Computed values

Mo(N(CH3)2) adsorbed on Mo/N-terminated β-Mo2N(001) by rev-vdW-DF2 → nearest-neighbour distance from adsorbate Mo to surface Mo 2.28 Å, d(N_ads–Mo_surf), shortest 2.19 Å, molybdenum–nitrogen bond length in the adsorbate 2.12 Å, maximum C-N bond length within the adsorbate 1.48 Å
gas-phase ion-pair formation e⁻ + AlMe2(OCH2CF3) → AlMe(OCH2CF3)⁺ (rearranged) + CH3⁻ + e⁻ by ωB97M-V//ωB97X-D3(BJ) (remark: not checked against measurements) → Eth (thermochemical, 0 K) 9.54 eV